Calculated properties

ScSnF₅ (C2/c, No. 15), neutral F-site vacancy (next to 1 Sc and 1 Sn), calculated in a cell of 28 atoms
functional: DFT-PBEsol
mean outward shift of the defect site's first shell of neighbours: -0.200 Å
largest shift of a host atom: 0.471 Å